First-principles data

r²SCAN+rVV10 run on Na₃Cr₂SbTe₆ [C2/m] finished: electron effective mass me* at 15° from a = 0.39 m₀, effective electron mass in the b direction = 0.61 m₀, effective electron mass at 15° to the ab-plane normal = 0.82 m₀
r2SCAN meta-GGA run on BaGa₁₂O₁₉ [P6₃mc] finished: in-plane (ab) electron effective mass = 0.28 m₀, electron effective mass me* along the c direction = 0.29 m₀
r2SCAN meta-GGA run on Sr₂(PO₄)I [P2₁/c] finished: effective electron mass in the b direction = 0.35 m₀, electron effective mass me* along the c direction = 0.37 m₀, electron effective mass m* parallel to the reciprocal axis a* = 0.61 m₀
r2SCAN meta-GGA run on Y₃ReO₈ [P2₁/c] finished: electron effective mass at 27° from [101] = 1.4 m₀, effective electron mass in the b direction = 2.5 m₀, electron effective mass at 12° from [101̄] = 18 m₀
r²SCAN+U run on Fe₁₀O₁₁F₉ [P1] finished: electron effective mass at 3° from [11̄0] = 0.29 m₀, electron effective mass at 3° from [110] = 9.6 m₀
r2SCAN meta-GGA run on Sc3AlO6 [Cmc21] finished: electron mass parallel to the a-axis = 1.8 m₀, electron effective mass me* along the c direction = 4.7 m₀, effective electron mass in the b direction = 9.1 m₀
r2SCAN meta-GGA run on Cs₂K₂IrO₄ [C2/m] finished: effective electron mass in the b direction = 4.6 m₀
r²SCAN+rVV10 run on Cs₃Dy₃PaS₈ [R3̄m] finished: in-plane (ab) electron effective mass = 0.59 m₀, electron effective mass me* along the c direction = 0.66 m₀